| Compound | Method | Remark | Work of separation [J/m²] |
|---|---|---|---|
| the Σ11 (441)/(-2-25)[1-10] asymmetric tilt grain boundary in bcc Mo | DFT-PBEsol | not checked against measurements | 4.59 |